Ga₃InSe₂S₂ (space group #156), point defect Liᵢ⁰, 32-atom simulation cell, with respect to the elemental phases
functional: LDA
remark: doubtful: it includes the strain energy of another functional's geometry
formation energy: -0.83 eV

PtZrSe₃Te (space group #8), 2D form, N = 2 layers
functional: rev-vdW-DF2
density of states within about 0.2 eV of the Fermi level: 0.249 states/eV per atom